Simulation summary

Formula, System, Theory, Remark, Chain tilt angle from the surface normal [deg]
"rutile SnO2, clean (110) surface", "ordered monolayer of the sulfonic acid C8H18O3S (R-SO3H → RSO3* + H*, R = octyl, H* on a surface anion), packing density 2.33 molecules/nm², 1 per supercell", rev-vdW-DF2, this kind of calculation missed its lab check; sensitive to the slab's thickness; such tilts were far too large, 65
"bare tetragonal SrTiO3(001), SrO-ended", "ordered monolayer of the amine C10H6F17N (R-NH2 → RNH2*, R = 1H,1H,2H,2H-perfluorodecyl), 3.3 molecules per nm², 1 per cell", rev-vdW-DF2, this kind of calculation missed its lab check; such tilts were far too large, 39
clean RuAl(110), "ordered monolayer of the amine C18H39N (R-NH2 → RNH2*, R = octadecyl), packing density 3.99 molecules/nm², 1 per supercell", rev-vdW-DF2, this kind of calculation missed its lab check; r2SCAN+rVV10's magnetism here may be an artefact; such tilts were far too large, 48
"Al2O3(0001) (α phase, clean surface)", "ordered monolayer of the phosphonic acid C11H26NO3P (R-PO(OH)2 → RPO3H* + H*, R = 11-aminoundecyl, H* on a surface anion), packing density 2.56 molecules/nm², 1 per supercell", rev-vdW-DF2, "this kind of calculation missed its lab check; such tilts were far too large; protons moved, so the layer isn't quite the equation's product; includes a rearrangement of the surface", 64
clean MgO(100), "ordered monolayer of the sulfonic acid C10H5F17O3S (R-SO3H → RSO3* + H*, R = 1H,1H,2H,2H-perfluorodecyl, H* on a surface anion), packing density 2.84 molecules/nm², 1 per supercell", rev-vdW-DF2, this kind of calculation missed its lab check; such tilts were far too large, 39
bare Ir(111) substrate, "ordered monolayer of the phosphonic acid C18H39O3P (R-PO(OH)2 → RPO3H* + ½ H2, R = octadecyl), packing density 3.93 molecules/nm², 1 per supercell", rev-vdW-DF2, this kind of calculation missed its lab check; such tilts were far too large, 47
bare Ni(111), "ordered monolayer of the phosphonic acid C12H27O3P (R-PO(OH)2 → RPO3* + H2, R = dodecyl), 3.21 molecules per nm², 1 per cell", rev-vdW-DF2, this kind of calculation missed its lab check; such tilts were far too large, 56
adsorbate-free monoclinic ZrO2(-111) surface, "ordered monolayer of the carboxylic acid C7HF5O2 (R-COOH → RCOO* + H*, R = pentafluorophenyl, H* on a surface anion), packing density 2.25 molecules/nm², 1 per supercell", rev-vdW-DF2, this kind of calculation missed its lab check; such tilts were far too large, 50
bare Ti(0001) substrate, "ordered monolayer of the thiol C6H6S (R-SH → RS* + ½ H2, R = phenyl), packing density 3.37 molecules/nm², 1 per supercell", rev-vdW-DF2, "this kind of calculation missed its lab check; r2SCAN+rVV10's magnetism here may be an artefact; such tilts were far too large; a ring has leant over, and binds through its carbons; without spin, though the layer may be magnetic", 67
bare Ru(0001), "ordered monolayer of the thiol C6HF5S (R-SH → RS* + ½ H2, R = pentafluorophenyl), 2.65 molecules per nm², 1 per cell", rev-vdW-DF2, "this kind of calculation missed its lab check; such tilts were far too large; a ring has leant over, and binds through its carbons", 66